DFT results

BaSrNBr in R-3m; PET-MAD-S 1.6+D3(BJ) (machine-learned potential) (remark: without LO-TO splitting); highest zone-center phonon frequency 420 cm⁻¹
PdTa in P4/nmm, +1.5% biaxial strain in the (001) plane; PET-OMat-S (machine-learned potential); volume 16.9 Å³ per atom
ScZrTi2Sb2 in I4mm; MACE-MPA-0 (machine-learned potential); lowest optical phonon at the zone centre (negative if imaginary) 82.54 cm⁻¹
Ni2PdSn in P4/mmm; SOGGA11 (remark: doubtful: the cell and its end members may not have kept one structure); energy of mixing from Pd3Sn and Ni3Sn in the Pm-3m structure 6.691 meV/atom
PbNa2I4 in Cmmm; TASK; mean electron effective mass 0.64 electron masses
MgBeZn2Te4 in R3m; r2SCAN meta-GGA; volume 28.3 Å³ per atom
InGa3NAs3 in Amm2; r2SCAN meta-GGA; density 5.562 g/cm³; mean distance to the nearest neighbour 2.286 Å; lattice constant a 3.894 Å; lattice constant b 7.822 Å; lattice constant c 11.03 Å; mean distance from the In site to its 4 nearest neighbours 2.510 Å
TaZrBa2O6 in Fm-3m; HSE06 hybrid DFT; formation energy -3.17 eV per atom